Computed values

| Compound | Space group | System | Method | Calculated energy band gap [eV] | experiment |
|---|---|---|---|---|---|
| monoclinic GaSe | C2/m | - | HSE06 | 1.89 | GaSe (phase not stated): band gap = 2.05 eV (298 K) |
| monoclinic La2Bi3Te3I9 | Cm | - | HSE06+D3 | 2.02 | - |
| orthorhombic Ag5PSe4Cl2 | Amm2 | - | DD-r2SCANH with spin-orbit coupling | 2.11 | - |
| BeAlWN3 | P3m1 | - | HSE06 | 1.65 | - |
| orthorhombic Zr2Ni3Si4 | Cmce | - | r2SCAN | 0.00 | - |
| monoclinic HfSeS2 | P2_1/m | - | HSE06 | 1.29 | - |
| CsBaI3 | Cmcm | - | r2SCAN+rVV10 | 3.99 | - |
| rhombohedral ordered LuOI0.5Br0.5 | R-3m | - | HSE06 | 3.09 | - |
| SbBr3 | R3c | - | HSE06 | 2.97 | - |
| LuAgTe2 | P-421m | - | HSE06 | 1.42 | - |
| cubic Sr3Zn3Sb4 | I-43d | - | HSE06 | 0.87 | - |
| rhombohedral Ca3CuZr2N4 | R3m | - | r2SCAN+rVV10 | 0.00 | - |
| tetragonal Na4SnS4 | P-42_1c | - | HSE06 | 3.21 | Na4SnS4 (tetragonal, second modification): band gap = 3.25 eV |
| orthorhombic NaAuSe | Cmcm | - | HSE06 | 2.62 | - |
| trigonal Rb4WRe2O12 | P-3 | - | r2SCAN | 2.69 | - |
| monoclinic Li4MoO5 | Cc | start: r²SCAN | GW (G0W0 from r2SCAN) | 4.49 | - |
| trigonal BaSb2O6 | P-31m | - | HSE06 | 4.93 | - |
| olivine-type CaMgGeO4 | - | - | r2SCAN | 4.45 | - |
| trigonal CaAlSiH | P3m1 | - | DD-r2SCANH | 0.96 | - |
| triclinic Th2AsO5F | P-1 | - | HSE06 | 5.38 | - |
| CsInMo2O8 | R-3 | - | r2SCAN | 4.42 | - |
| hexagonal BiHg3S4Cl | P6_3mc | - | r2SCAN | 1.86 | - |
| tetragonal Na3CuOTe | I4mm | - | HSE06 | 2.24 | - |
| monoclinic Si2OBr2 | C2/m | - | HSE06 | 1.65 | - |